Compound  Symmetry  Functional  Result
Na3OI  Pm-3m  DFT-r2SCAN  mass per unit volume 3.45 g/cm3; energy relative to competing phases -1 meV/atom; atomization energy per atom 2.89 eV per atom
rhombohedral Y2PPo  R-3m  DFT-r2SCAN  mass per unit volume 6.43 g/cm3; energy relative to competing phases -29 meV/atom; density of states at the Fermi energy 0.41 per eV per atom